{"compound": "Ti2Al3B4", "space_group": "P3m1, trigonal", "method": "DFT (r2SCAN)", "formation enthalpy [eV/atom]": -0.6}
{"compound": "Ti2In3", "space_group": "P4/m, tetragonal", "method": "DFT (r2SCAN)", "formation enthalpy [eV/atom]": -0.2}
{"compound": "Cs3Na2Os2O11", "space_group": "P1", "method": "DFT (r2SCAN)", "formation enthalpy [eV/atom]": -1.4}
{"compound": "ordered Bi2Te1.5Se1.5", "space_group": "R3m, rhombohedral", "method": "r2SCAN+rVV10", "formation enthalpy [eV/atom]": -0.4}